Simulation summary

Within HSE06+D3(BJ), C2H5PO2 (space group P1) (P = 4 GPa) is found to have a calculated smallest direct gap of 6.316 eV.

Within hybrid DFT (HSE06), AsSeF (space group P63mc) is found to have a calculated smallest direct gap of 2.672 eV and a hole mass (harmonic mean over directions) of 1.359 m_e.

Cd5HgS5Se (space group Cm) was studied in HSE06@PBE, where its calculated smallest direct gap equals 1.535 eV.

ordered In0.25Al0.75Sb0.25As0.75 (space group P3m1) (at the lattice parameters of GaAl3SbAs3) was studied in TASK, where its calculated smallest direct gap equals 1.618 eV.

GaSeF (space group C2/m) was studied in DSH, where its calculated smallest direct gap equals 3.891 eV.

C10HgMn2O10 (space group P-1) was studied in CAM-B3LYP, where its calculated smallest direct gap equals 6.785 eV.

ZrMoWO8 (space group Cm) (P = 12 GPa) was studied in HSE12s, where its calculated smallest direct gap equals 4.732 eV.

Sc2Se2Te (space group Immm) (-1% biaxial strain in the (001) plane) was studied in mBJ, where its calculated smallest direct gap equals 1.589 eV.